Simulation summary

At the r²SCAN level, ordered Ga0.75Al0.25N (Cm, monoclinic) shows a V/N of 11.2 Å^3/atom.
According to r2SCAN+SOC, Sc3Cu2Li (P4/mmm) (on the lattice of Sc3Cu2Zn) has a near-Fermi-level density of states (DOS, window half-width ≈ 0.2 eV) of 0.706 states/eV per atom.
At the MACE-MPA-0 (machine-learned potential) level, Ag2O3 (Fdd2) (+2% biaxial strain in the (100) plane, other dimensions held) shows an E_strain of 4.449 meV atom⁻¹ and a mean in-plane stress σ∥ (positive = tensile) of 2.508 GPa.
According to HSE, O6Os2Sr (P63/mcm, hexagonal) has a theoretical band-gap energy of 0.26 eV.
At the GGA-PBEsol level, F6GaPd (P-1, triclinic) shows a V/N of 12.3 Å^3/atom.
According to GGA-PBEsol, BaRuPtO6 (P-31m) has a near-Fermi-level density of states (DOS, window half-width ≈ 0.4 eV) of 0.620 states/eV per atom and a total energy with respect to the P312-ordered phase of 2.183 meV atom⁻¹.
At the BEEF-vdW level, rutile O2V (spins up-down-up-down) shows a total magnetic moment per atom of 0.00 μ_B/atom.
At the r²SCAN level, Cu2O3S (P21/c, monoclinic) (-1.6% biaxial strain in the (010) plane) shows a unit-cell edge length a of 4.173 Å, a unit-cell parameter b of 7.391 Å, a length of lattice vector c of 9.327 Å, a ρ of 5.110 g/cm^3, a nearest-neighbor distance averaged over all atoms of 1.711 Å and a shortest S–X distance (X in the first shell) of 1.520 Å.
At the GGA-PBEsol level, Co3GeNi3Si5 (Pmm2, orthorhombic) (-0.5% biaxial strain in the (001) plane) shows a maximum first-shell Ge–neighbour separation r_max of 2.849 Å and a (001) out-of-plane strain of 0.313 %.
According to HSE, Cs2H5In (P4/mmm, tetragonal) (-1% uniaxial strain along [110]) has a strain averaged over the two transverse directions of 0.301 %.
According to HSEsol, Au5GePb (P4/mmm, tetragonal) has a second-order elastic constant C33 of 152.7 GPa, a second-order elastic constant C44 of 6.36 GPa, a VRH Poisson's ratio of 0.457, a vL (polycrystal) of 2.834 km/s, a transverse wave speed cT in a polycrystalline solid of 0.800 km/s and an elastic Debye temperature θD of 101.5 K.
At the rSCAN level, NbPt2W (Cmmm, orthorhombic) shows a near-Fermi-level density of states (DOS, window half-width ≈ 0.2 eV) of 0.722 states/eV per atom and an avg. Fermi velocity vF of 4.225 10⁵ m/s.
At the PET-OMat-S (machine-learned potential) level, Co2Si3W (P-4m2, tetragonal) (remark: without LO-TO splitting) shows a maximum zone-center phonon frequency (no LO-TO splitting) of 386 1/cm.
At the PET-OMat-S (machine-learned potential) level, Mg3MnO4 (Pmmm) shows a G_Hill of 97.10 GPa, a Hill-averaged Young's modulus of 238.1 GPa, a VRH Poisson's ratio of 0.226, a vL (polycrystal) of 8.358 km/s, a transverse wave speed cT in a polycrystalline solid of 4.972 km/s and an elastic Debye temperature θD of 757.2 K.
According to r²SCAN, AlFeGa4 (I4/mcm, tetragonal) (+2% uniaxial strain along [110]) has a total magnetic moment per atom of 0.25 μ_B/atom.
According to r²SCAN, Bi2LaY (P4/mmm, tetragonal) has a V/N of 34.4 Å^3/atom.
At the BEEF-vdW level, Au3Cu3Ga2 (Pmmm, orthorhombic) shows an enthalpy of formation of -0.06 eV/atom.
At the PET-OMat-S (machine-learned potential) level, ZrRh8 (I4/mmm) shows a bulk elastic modulus of 221 GPa.
At the r2SCAN+D3(BJ) level, Br8C8O2Te2 (P-1, triclinic) (remark: doubtful) shows a hole eff. mass (directional harmonic avg.) of 2.206 m_0.
At the HSE06+D3 level, Hf2Pt2S3Se5 (P3m1, trigonal) (+2% uniaxial strain along [1-100], other dimensions held) shows a theoretical minimum direct band gap of 1.599 eV, an E_strain of 4.010 meV atom⁻¹ and a longitudinal stress in uniaxial tension (+) or compression (−) of 2.904 GPa.
According to PBE+U, AlAu2GdZn (Cmme, orthorhombic) has an enthalpy of formation of -0.60 eV/atom.
At the r2SCAN+rVV10 level, Se8VZr3 (R-3m, rhombohedral) shows a V/N of 25.2 Å^3/atom.
According to GGA-PBEsol, AuMgSb (P63mc, hexagonal) has an enthalpy of formation of -0.36 eV/atom.
At the rSCAN level, an ultrathin sheet of ordered W0.5Mo0.5Te2 shows a work function Φ of 4.74 eV.
At the GGA-PBEsol level, Al5N2As3 (R3m) shows a V/N of 17.4 Å^3/atom.
According to MACE-MPA-0+D3(BJ) (machine-learned potential), Br8C10N2 (P21/c, monoclinic) (at 1 GPa) (remark: without LO-TO splitting) has a maximum zone-center phonon frequency (no LO-TO splitting) of 2027 1/cm.
According to r2SCAN+D3(BJ), alpha-F2Kr has a V/N of 18.3 Å^3/atom.
According to r2SCAN+rVV10, CaGeSe4SnSr (P-1, triclinic) has an effective mass of electrons of 0.43 m_0.
At the GGA-PBEsol level, Ag3Sn4 (R-3m, rhombohedral) (on the lattice of Ag3Al4) (remark: doubtful: the k-mesh, or the interpolation on it, may be too coarse) shows a near-Fermi-level density of states (DOS, window half-width ≈ 0.2 eV) of 0.315 states/eV per atom.
According to SevenNet-0 (machine-learned potential), As3Be4Cs (P4/mmm, tetragonal) has a second-order elastic constant C44 of 20.34 GPa, a VRH Poisson's ratio of 0.298, a vL (polycrystal) of 3.960 km/s, a transverse wave speed cT in a polycrystalline solid of 2.124 km/s and an elastic Debye temperature θD of 263.8 K.
According to r2SCAN+D3(BJ), Pt3S3Se5Sn (Pm, monoclinic) (+2% biaxial strain in the (001) plane) has an E_strain of 8.878 meV atom⁻¹ and a mean in-plane stress σ∥ (positive = tensile) of 3.256 GPa.
At the HSE level, AuCuPd4Sn2 (Pmmm, orthorhombic) shows a near-Fermi-level density of states (DOS, window half-width ≈ 0.2 eV) of 0.431 states/eV per atom.